## α-cristobalite SiO2(101) slab bearing 4.9 single silanols (≡Si-OH) per square nanometer of surface, band of the O-H stretch of OH bonded to Si (mixed with the O-H stretch of weakly hydrogen-bonded OH bonded to Si; the lower in wavenumber of 2 such; one mode per cell) at the reacting site before the step La-O-H* + HfCl4 → La-O-HfCl3* + HCl (earlier: LaCp3 binds at O-H and loses Cp as CpH, then H2O replaces the grafted group's Cp with OH, releasing CpH (twice)), A_cell = 1.6 nm²
r2SCAN+rVV10 results
remark: other bonds also changed, which the equation doesn't show
mean bond distance of the stretching bonds: 0.965 angstrom
Cartesian interatomic force constant along the bond: 48.8 eV/Å²
participation of the named motion in the band: 59 %

## β-Si3N4(0001) with 6.0 NH2/nm² and 6.0 NH/nm², band of the antisymmetric N-H stretch of weakly hydrogen-bonded NH2 bonded to Si (6 modes per cell) at the reacting site before the step N-H* + HfBr4 → N-HfBr3* + HBr, A_cell = 1.5 nm²
rev-vdW-DF2 results
mean bond distance of the stretching bonds: 1.021 angstrom